When Fr4K2IBr5 in Cm is calculated with HSEsol (remark: doubtful: it includes the strain energy of another functional's geometry), the excess enthalpy over a mechanical mixture of P-3m1 Fr2KI3 and P-3m1 Fr2KBr3 is 2.950 meV per atom.
We ran r2SCAN+D3(BJ) on Fr4K2I5Br in C2/m and found that its excess enthalpy over a mechanical mixture of P-3m1 Fr2KI3 and P-3m1 Fr2KBr3 is 1.377 meV per atom.